Crystal; Space group; System; Method; Remark; Volume [Å3/atom]
spinel GeNi2O4; -; -; DFT (PBEsol); -; 9.9
Hf2TiRuN4; Pmmm; -; DFT-LDA; -; 10.4
Sc3GaN4; Pm; -; PET-OMAD-S (machine-learned potential); doubtful; 12.6
CaTiCo10; P6/mmm; -3% biaxial strain in the (0001) plane; DFT (PBE); doubtful; 12.6
Sr2Pd2Zn; C2/c; -; DFT (PBEsol); -; 23.2
PbSn4Se5; I4/mmm; -0.8% biaxial strain in the (001) plane; DFT (PBEsol); -; 26.3
ZrTiCu2; Pmma; -; DFT (PBE); -; 16.2
ZrHfCN; R3m; -; LAK; -; 12.5